Simulation summary

* CaAs2O6 in C2/m: r²SCAN (remark: without LO-TO splitting) top zone-centre optical mode 979 cm⁻¹
* strontium carbonate (SrCO3) in R3m, [0001] axis strained uniaxially by -0.75%: r²SCAN minimum optical phonon frequency ω_min at the Γ point (imaginary modes negative) 143.2 cm⁻¹
* Al6As5P in C222: HSE06 calculated Eg (direct) 2.122 eV
* half-Heusler TiPtGe in F-43m: r²SCAN atomic volume 17.5 Å3/atom
* Mg2O10TiZr3 in Cm: PBEsol mean high-frequency relative permittivity 4.258, polarization-averaged long-wavelength refractive index 2.064
* NiPRu in P-62m: PBEsol bulk modulus B0 267 GPa
* Li2Na2O4Pt in C2/m: PBEsol bulk modulus B0 69 GPa
* AlFeNiTi in F-43m, +4.5% biaxial (001) strain at constant perpendicular cell length: PBEsol+SOC calculated VBM–CBM gap 0.00 eV
* InAl2P2As in Cm: PET-OMAD-S (machine-learned potential) (remark: without LO-TO splitting) top zone-centre optical mode 432 cm⁻¹
* 2H-copper aluminum oxide, (11-20)-plane biaxial strain: -3.6%: HSE06 calculated VBM–CBM gap 3.63 eV
* Ag3Al2Cd3 in P-62m: PET-OMAD-S (machine-learned potential) c44 10.81 GPa, Poisson's ratio νH in the Hill approximation 0.392, polycrystalline P-wave velocity 3.538 km s⁻¹, polycrystalline shear wave velocity 1.492 km s⁻¹, Debye temperature from elastic constants 188.0 K
* LiNbO3-type zinc metastannate: B1WC calculated VBM–CBM gap 2.94 eV [experiment: band gap = 3.4 eV]